Simulation summary

calcium chloride, nanosheet, +2.4% equibiaxial in-plane strain by HSE06 hybrid DFT → ionization potential 9.01 eV
MoSSe, sheet, +2% biaxial strain in its plane by rSCAN (remark: doubtful) → ionization potential 5.40 eV
Hf$_{4}$Se$_{3}$S$_{5}$, nanosheet, -2.4% equibiaxial in-plane strain by HSE06@PBE → ionization potential 6.04 eV
MoW$_{2}$Te$_{2}$SSe$_{3}$, nanosheet, -0.75% equibiaxial in-plane strain by DFT (PBE) (remark: doubtful) → ionization potential 4.90 eV
Bi2S3, sheet, +2% biaxial strain in its plane by WC → ionization potential 6.71 eV
GaInSe$_{2}$, nanosheet by HSE06@PBE (remark: doubtful) → ionization potential 6.32 eV
Sn$_{2}$SSe$_{3}$, nanosheet by DFT-LDA (remark: doubtful) → ionization potential 6.18 eV
indium monosulfide, nanosheet, -1% equibiaxial in-plane strain by PW91 → ionization potential 5.78 eV
silver bromide, nanosheet by DFT (PBE) → ionization potential 6.30 eV
GeSb$_{2}$SeTe$_{3}$, nanosheet by DFT (PBEsol) (remark: doubtful: the k-points may have missed a band edge, or a crossing of bands) → ionization potential 4.99 eV
SnGeS$_{2}$Se$_{2}$, nanosheet by DFT (PBE) → ionization potential 5.87 eV
Sn2NBr, sheet, -0.8% uniaxial strain in its plane, at right angles to a shortest lattice vector by HSE06@PBE → ionization potential 5.65 eV
LiO4Br, sheet by LAK → ionization potential 8.79 eV
SnSSe, nanosheet by HSE06 hybrid DFT (remark: doubtful) → ionization potential 6.94 eV
MoWS$_{4}$, nanosheet, -0.5% equibiaxial in-plane strain by DFT-LDA → ionization potential 6.02 eV
molybdenum trioxide, nanosheet, -1% equibiaxial in-plane strain by WC → ionization potential 8.12 eV
Mg2SiSe6S, sheet, +0.75% biaxial strain in its plane by HSE06 hybrid DFT (remark: doubtful: the cells may differ in a second way, such as a distortion that only some of them made, so their differences needn't come from the stated change) → ionization potential 6.64 eV
Mo$_{2}$SeS$_{3}$, nanosheet, uniaxially strained by -2.4% along a shortest lattice vector by DFT (PBEsol) (remark: doubtful) → ionization potential 5.52 eV
BiSb3S6, sheet, +0.8% biaxial strain in its plane by PW91 → ionization potential 5.81 eV
gallium(II) sulfide, nanosheet by DFT (PBEsol) → ionization potential 6.26 eV
PbCdO$_{2}$, nanosheet by DFT (PBEsol) (remark: doubtful) → ionization potential 3.97 eV
gallium trichloride, nanosheet, same cell size and shape as ScCl$_{3}$ by PW91 → ionization potential 7.94 eV
In$_{2}$SeS, nanosheet by PBE+D4 (remark: doubtful) → ionization potential 6.30 eV
molybdenum disulfide, nanosheet, uniaxially strained by -1.5% along a shortest lattice vector by HSE06 hybrid DFT → ionization potential 6.37 eV
SnMg$_{2}$Br$_{6}$, nanosheet, -1.5% equibiaxial in-plane strain by HSE06@PBE → ionization potential 6.84 eV
GeSb$_{2}$Se$_{4}$, nanosheet by HSEsol (remark: doubtful: the step to a band edge, which was taken from another method's bands, may not hold here) → ionization potential 5.08 eV
Al$_{2}$SeS, nanosheet by r²SCAN+D3(BJ) → ionization potential 6.21 eV
TiZrPtS$_{6}$, nanosheet by HSE03 → ionization potential 6.55 eV
ScBiMnTe$_{4}$, nanosheet by DFT (PBE) (remark: doubtful) → ionization potential 5.37 eV
Bi$_{2}$SbAsSe$_{3}$Te$_{3}$, nanosheet by HSEsol (remark: doubtful) → ionization potential 5.81 eV
GeSb$_{2}$S$_{4}$, nanosheet by DFT (PBEsol) (remark: doubtful) → ionization potential 5.05 eV
ZrHfSe$_{4}$, nanosheet, +0.8% equibiaxial in-plane strain by HSE06@PBE → ionization potential 5.99 eV